Simulation summary

HSE06 run on monoclinic intermetallic Cs8Ag3AuBi4 [C2/m] (remark: doubtful: it includes the strain energy of another functional's geometry) finished: formation energy referenced to the Cmcm phases of Cs2AuBi and Cs2AgBi = 1.046 meV atom⁻¹